Simulation summary

crystal, symmetry, system, method, remark, result
InAl5N5As, P3m1, "Pb substituting for In, 1 in 4", MS-B86bl, -, energy of substitution 1.1 eV
HfTi₂SiO₈, "P2, monoclinic", "F_O defect (next to 1 Si), 1-in-16 replacement", DFT (PBEsol), -, net spin magnetic moment per cell 1 μ_B; highest spin moment of any atom 0.246 μ_B
Ge₇Si₅, "Pm, monoclinic", "Si_Ge⁰ defect (site 7 of 7), supercell size: 24 atoms, chemical potential limit: Si-rich", MACE-MPA-0 (machine-learned potential), -, E_f 0.0 eV
CaSb, P63/mmc, "(10-10) surface, 4.1 Å film", PBEsol+D3(BJ), doubtful: it includes the strain energy of another functional's geometry, surface energy per unit area 0.8 J/m^2
Nb₅Si₃, "Fmmm, orthorhombic", "Mg_Nb defect (11-fold site), 1-in-20 replacement", rev-vdW-DF2, -, DOS within ~0.4 eV of EF 0.408 states/eV per atom
Hf₂WTiO₈(010) surface, "Cmm2, orthorhombic", slab thickness = 10.1 Å, DFT (PBEsol), -, total magnetic moment per atom 0.1 μB per atom
Cu₃AgAl₄O₈, "R3̄m, rhombohedral", -, hybrid DFT (HSE06), -, density 5.425 g/cc; mean distance to the closest neighbouring atom 1.890 Å; cell parameter a 5.725 Å; c 17.29 Å; average distance from Cu to its 2 nearest neighbors 1.888 Å; average distance from Ag to its 2 nearest neighbors 2.022 Å
LiCd₂AlSe₄, "I4̄, tetragonal", "Sn_Al defect, 1-in-5 replacement", r²SCAN+rVV10, -, computed widest band gap in the vicinity of the Fermi level 1.367 eV; computed energy gap between occupied and unoccupied states 0.000 eV
V₂O₃(112̄0) surface, "R3̄, rhombohedral", slab thickness = 9.5 Å, PET-OMat-S (machine-learned potential), -, surface energy per unit area 1.3 J/m^2
MgNiO₂, "Pmmm, orthorhombic", "Fe_Ni defect, 1-in-8 replacement", DFT (r2SCAN), -, cell parameter a 2.961 Å; length of lattice vector b 2.957 Å; c 4.189 Å; average bond length at the dopant site (6 nearest neighbors) 2.115 Å; change in average atomic volume 0.703 %
Ba₂In₂O₅, "P4/mmm, tetragonal", -, DFT (PBEsol), -, elastic stiffness constant C13 59.08 GPa; elastic stiffness constant C33 128.9 GPa; elastic stiffness constant C44 36.92 GPa; Poisson's ratio νH in the Hill approximation 0.375
V₃C₂(0001) surface, "R3̄c, rhombohedral", slab thickness = 6.8 Å, DFT (PBEsol), -, DOS within ~0.2 eV of EF 0.572 states/eV per atom; spin polarisation near the Fermi level 23.27 %; highest spin moment of any atom 0.804 μ_B